Computed values

According to GGA-PBEsol, WCo2Ni (space group P4/mmm) has a mean magnitude of the group velocity on the Fermi surface of 2.393 10⁵ m/s.
According to MACE-MPA-0 (machine-learned potential), MnTa3B4 (space group Pmm2) has a Hill shear modulus of 182.0 GPa, a Young's modulus (Voigt–Reuss–Hill average) of 450.6 GPa, a Hill-averaged Poisson ratio of 0.238, a polycrystalline longitudinal elastic wave velocity vl of 6.508 km/s, an isotropic aggregate VS of 3.815 km/s and a ΘD (elastic) of 572.5 K.
According to rev-vdW-DF2, 1T-Sc2CCl2 (space group P-3m1) has a hole eff. mass (directional harmonic avg.) of 0.951 mₑ, a Hill shear modulus of 27.24 GPa, a Young's modulus (Voigt–Reuss–Hill average) of 68.92 GPa, an elastic modulus C11 of 178.5 GPa and an elastic modulus C12 of 43.32 GPa.
At the LDA level, MnPt3Ni4 (space group P4/mmm) (+1% biaxial strain in the (001) plane) (remark: not the ground state) shows a density of states within about 0.2 eV of the Fermi energy of 1.634 states/eV per atom, a spin polarization around the Fermi energy of -5.66 % and a largest local spin magnetic moment μ_spin of 2.724 μB.
According to HISS, Mn2CrGeS6 (space group R3) (+4.5% uniaxial strain along [0001]) has a calculated band gap of 0.00 eV.
According to GGA-PBEsol, LaSiBi2 (space group P4/mmm) has a B0 of 64 GPa.
At the GGA-PBEsol level, Hf3Zr2CrN6 (space group P2/m) shows a cell length a of 5.444 Å, a b of 3.158 Å, a lattice constant c of 7.705 Å, a theoretical density of 10.71 g/cm³, an average nearest-neighbor distance ⟨dNN⟩ of 2.188 Å and a β (conventional cell) of 90.26 deg.
At the HSE level, Cu2CrBr6 (space group R3) shows a calculated band gap of 0.00 eV.